| compound | symmetry | system | theory | result |
|---|---|---|---|---|
| Ba$_5$Zn$_3$Cd$_3$ | P$\bar{6}$m2 | - | r²SCAN | volume 33.9 Å³/atom |
| FrMnF$_3$ | Pm$\bar{3}$m | neutral Fr monovacancy, 30-atom host supercell | r²SCAN | calculated widest gap near the Fermi level 3.349 eV; calculated gap between filled and empty levels 0.000 eV |
| Ti$_3$Nb$_3$Ge$_4$ | Amm2 | - | PET-OMat-S (machine-learned potential) | formation energy -0.59 eV/atom |
| Cu5P2 | Ibam | (010) surface, 11.1 Å film | HSE | work function 4.60 eV |